Calculated properties

gas-phase reaction RuF5 + HCOOH → Ru(HCOO)F4 + HF by ωB97M-V//ωB97X-D3(BJ) (remark: this method missed its lab check on activation energies) -> activation enthalpy ΔH‡ at 298 K (quartet pathway, relative to isolated reactants) -57.9 kJ/mol
gas-phase reaction SiH2Cl2 + CH3C(O)OH → SiH2ClOC(CH3)(O) + HCl by ωB97M-V//ωB97X-D3(BJ) (remark: this method missed its lab check on activation energies) -> enthalpy of the singlet transition state relative to the separated reactants at 298 K 46.3 kJ/mol
gas-phase ligand exchange SiH2I2 + SiH2I2 → SiHI3 + SiH3I by CCSD(T)//ωB97X-D3(BJ) (remark: not checked against measurements; its basis overbinds saddles with such heavy atoms, so the barrier is probably too low) -> enthalpy of the singlet transition state relative to the separated reactants at 298 K 170.0 kJ/mol
protolysis reaction H2O + Si(CH3)2(N(CH3)2)(OH) → CH4 + Si(CH3)(N(CH3)2)(OH)2 in the gas phase by r2SCAN-D4//ωB97X-D3(BJ) (remark: the same calculation in ωB97M-V missed its lab check on activation energies) -> enthalpy of the singlet transition state relative to the separated reactants at 298 K 153.5 kJ/mol
gas-phase silylation reaction WOF4 + Si2Cl6 → WO(SiCl3)F3 + SiCl3F by ωB97M-V//ωB97X-D3(BJ) (remark: not checked against measurements) -> enthalpy of the singlet transition state relative to the separated reactants at 298 K 158.0 kJ/mol
gas-phase reaction Al(C2H5)2F + HF → Al(C2H5)F2 + C2H6 by PBE0-D3(BJ)//ωB97X-D3(BJ) (remark: the same calculation in ωB97M-V missed its lab check on activation energies) -> enthalpy of the singlet transition state relative to the separated reactants at 298 K -30.5 kJ/mol
vapor-phase conversion of Pt(CH2CHCH2)2 into PtH(CH2CHCH2)2Cl via HCl oxidative addition by PBE0-D3(BJ)//ωB97X-D3(BJ) (remark: the same calculation in ωB97M-V missed its lab check on activation energies) -> enthalpy of the singlet transition state relative to the separated reactants at 298 K 79.6 kJ/mol
gas-phase reaction VOCl3 + CH3OH → VO(CH3O)Cl2 + HCl by CCSD(T)//ωB97X-D3(BJ) (remark: the same calculation in ωB97M-V missed its lab check on activation energies; its basis overbinds saddles with such heavy atoms, so the barrier is probably too low) -> enthalpy of the singlet transition state relative to the separated reactants at 298 K 34.9 kJ/mol
gas-phase reaction of Ti(CH3CH(CH3)O)4 with Si2H6 to form Ti(CH3CH(CH3)O)3(SiH3) and SiH3OCH(CH3)2 by ωB97M-V//ωB97X-D3(BJ) (remark: not checked against measurements) -> enthalpy of the singlet transition state relative to the separated reactants at 298 K 91.7 kJ/mol
gas-phase oxidative insertion of Rh(Me-amd)(CO)2 into HI to form RhH(Me-amd)I(CO)2, Me-amd: N,N'-dimethylacetamidinate by PBE0-D3(BJ)//ωB97X-D3(BJ) (remark: the same calculation in ωB97M-V missed its lab check on activation energies) -> enthalpy of the singlet transition state relative to the separated reactants at 298 K -0.5 kJ/mol
gas-phase silylation of the tantalum complex Ta((CH3)3CN)(N(CH3)2)3 by SiH2Cl2 (products Ta((CH3)3CN)(N(CH3)2)2(SiHCl2) + HN(CH3)2) by PW6B95-D3(BJ)//ωB97X-D3(BJ) (remark: not checked against measurements) -> enthalpy of the singlet transition state relative to the separated reactants at 298 K 80.8 kJ/mol
gas-phase protonolysis WO2Cl2 + (CH3)2NNH2 → WO2(CH3N(CH3)NH)Cl + HCl by CCSD(T)//ωB97X-D3(BJ) (remark: the same calculation in ωB97M-V missed its lab check on activation energies; its basis overbinds saddles with such heavy atoms, so the barrier is probably too low) -> enthalpy of the singlet transition state relative to the separated reactants at 298 K -0.1 kJ/mol